solid Yb(bipy)(S2CNEt2)3, molecular crystal, space group P21/c, 4 formula units per primitive cell
functional: rev-vdW-DF2
d_avg(Yb–S): 2.788 Å
d_avg(Yb–N): 2.488 Å
closest intermolecular S···H contact: 2.66 Å
closest intermolecular C···H contact: 2.64 Å
closest intermolecular S···C contact: 3.42 Å